Calculated properties

We ran rev-vdW-DF2 on Cu2ZnSnSTe3 (space group P1) and found that its volume is 27.4 Å³/atom.